First-principles data

- C₄H₁₈N₂O₉P₂Zn in P1̄: r²SCAN+rVV10 average atomic basin volume of nitrogen from Bader analysis 10.7 Å^3, average atomic basin volume of hydrogen from Bader analysis 4.1 Å^3, average atomic basin volume of zinc from Bader analysis 10.9 Å^3, average atomic basin volume of carbon from Bader analysis 8.7 Å^3, average atomic basin volume of phosphorus from Bader analysis 2.8 Å^3, average atomic basin volume of oxygen from Bader analysis 17.2 Å^3
- TaRh2Ir8 in C2/m: DFT-r2SCAN average atomic basin volume of tantalum from Bader analysis 10.8 Å^3, average atomic basin volume of rhodium from Bader analysis 13.2 Å^3, average atomic basin volume of iridium from Bader analysis 15.1 Å^3
- Er₅Ru₁₉P₁₂ in P6̄2m: DFT-r2SCAN average atomic basin volume of erbium from Bader analysis 14.3 Å^3, average atomic basin volume of ruthenium from Bader analysis 15.4 Å^3, average atomic basin volume of phosphorus from Bader analysis 13.6 Å^3
- KSbBr₄ in C2/c: r²SCAN+rVV10 average atomic basin volume of potassium from Bader analysis 22.5 Å^3, average atomic basin volume of antimony from Bader analysis 20.6 Å^3, average atomic basin volume of bromine from Bader analysis 42.2 Å^3